First-principles data

When the Ag_Sn defect in Cu2 S4 Sn1 Zn1 (space group I-4) (1 in 4) is calculated with rev-vdW-DF2 (remark: doubtful: it includes the strain energy of another functional's geometry), the energy of substitution is 1.39 eV.

We ran DFT (r2SCAN) on the (001) Fe3 Mn1 Ni2 surface (space group C2/m) (10.4 Å film) (remark: doubtful: it includes the strain energy of another functional's geometry) and found that its surface energy γ is 1.90 J m⁻².

We ran DFT (r2SCAN) on the As_Ge defect (site 1 of 2) in C1 Ge3 Si4 (space group P-4m2) (1 in 12) and found that its DOS near EF (about ±0.4 eV) is 0.135 states/eV per atom.

When Hf5 Ir1 Ni2 (space group Fmmm) is calculated with SG4, the DOS near EF (about ±0.4 eV) is 0.995 states/eV per atom.

When the Si_C[0] defect (site 6 of 7) in C7 Si5 (space group Pmm2) (48-atom cell, Si-rich) is calculated with r²SCAN+D3(BJ), the formation enthalpy is 1.64 eV.

When a 2D sheet of Bi5 Sb1 Se3 Te6 is calculated with DFT-PBEsol (remark: doubtful), the IP is 5.43 eV.

When a neutral Se vacancy (site 3 of 6) in Ag2In2SiSe6 (space group Cc) (44-atom cell) is calculated with hybrid DFT (HSE06) (remark: doubtful: the result may have an error that comes from the set-up or the analysis), the average outward displacement of the defect's nearest neighbors is -0.306 Å.

We ran DFT (r2SCAN) on the (11-20) surface of AuSn2Sb (space group R-3m) (4.2 Å film) and found that its E_vac − EF is 4.63 eV.

We ran hybrid DFT (HSE06) on the (11-20) As1 Au1 H1 La1 surface (space group P3m1) (6.5 Å film) and found that its EA is 3.71 eV.

We ran HSEsol on the (100) MoB-type WB surface (7.8 Å film) and found that its E_vac − EF is 4.74 eV.

We ran BEEF-vdW on Ta3CrAl2C2 (space group P3m1) and found that its DOS near EF (about ±0.4 eV) is 0.470 states/eV per atom.

When Cd1 Hg4 S2 Te3 (space group Cm) is calculated with DFT-PBEsol, the average volume per atom is 30.7 A^3/atom.

When the Be_As defect in As1 S2 Sb2 (space group C2/m) (1 in 6) is calculated with rVV10, the energy of substitution is 1.62 eV.

We ran DFT-PBEsol on Al4 Ba1 O8 Sr1 (space group P1) and found that its Hill-averaged shear modulus GH is 41.57 GPa, its VRH-averaged elastic modulus E is 106.4 GPa, its maximum zone-centre vibrational frequency of the computational cell is 908.3 cm-1, its Poisson's ratio νH in the Hill approximation is 0.280, its aggregate compressional wave velocity VP is 5.961 km s⁻¹ and its transverse elastic wave velocity in the polycrystal is 3.296 km s⁻¹.

When the (100) surface of CaWO4 (space group I41/amd) (7.4 Å film) is calculated with HISS, the IP is 9.36 eV.

When the Mo_Fe defect in B1 Fe1 (space group Cmcm) (1 in 12) is calculated with N12, the DOS near EF (about ±0.4 eV) is 0.774 states/eV per atom, the near-EF spin polarization is -41.60 %, the M_tot per cell is 16.43 Bohr magnetons and the max. atomic spin moment ms is 1.642 Bohr magnetons.